baddeleyite-type hafnia, fluorine substitutional on oxygen neighboring a calcium substitutional on hafnium
functional: PBE0
remark: the host may rearrange around Ca_Hf–F_O(+1); the host may rearrange around Ca_Hf(0)
binding energy (positive if they attract) (Ca_Hf(0) + F_O(+1) → Ca_Hf–F_O(+1)): 0.47 eV

m-zirconium dioxide, interstitial oxygen neighboring a niobium substitutional on zirconium
functional: HSE06
binding energy (positive if they attract) (Nb_Zr(+1) + O_i(+1) → Nb_Zr–O_i(+2)): -0.12 eV
binding energy (positive if they attract) (Nb_Zr(+1) + O_i(-2) → Nb_Zr–O_i(-1)): 0.52 eV
binding energy (positive if they attract) (Nb_Zr(0) + O_i(-2) → Nb_Zr–O_i(-2)): 0.10 eV